Simulation summary

ordered InSb0.5As0.5 (#115) / GGA-PBEsol (remark: without LO-TO splitting) / ω_max(Γ) 197 cm⁻¹
TiGeO4 (Cmmm), +0.75% uniaxial strain along [001] / r²SCAN (remark: without LO-TO splitting) / ω_max(Γ) 824 cm⁻¹
NaAuF2 (#11) / GGA-PBEsol / mean separation ⟨d⟩ between gold and its 8 closest neighbors 2.682 angstrom
ordered ScSi0.5Ge0.5 (#38), [010], [001] shear strain component = +3.38% / PET-OMAD-S (machine-learned potential) (remark: without LO-TO splitting) / ω_max(Γ) 340 cm⁻¹